Calculated properties

r2SCAN+SOC run on HgMgSe2 (space group P3m1, #156), hole carriers (remark: The undoped crystal's own electrons and holes change the coefficient by 10 μV/K or more up to 10¹⁸ per cm³ at 600 K and up to 10¹⁹ at 900 K, and the second set's often at heavier doping and lower temperature too. Those values, of which some even have their sign reversed, hang on the gap, and on giving electrons and holes the same relaxation time. r2SCAN usually makes a gap too narrow. HSE06 gives these bands a gap of 1.03 eV) finished: Seebeck coefficient (1e+18 cm⁻³ doping, 600 K) = 597 μV K⁻¹, Seebeck coefficient (1e+19 cm⁻³ doping, 600 K) = 415 μV K⁻¹, Seebeck coefficient (1e+20 cm⁻³ doping, 600 K) = 234 μV K⁻¹, Seebeck coefficient (1e+21 cm⁻³ doping, 600 K) = 91 μV K⁻¹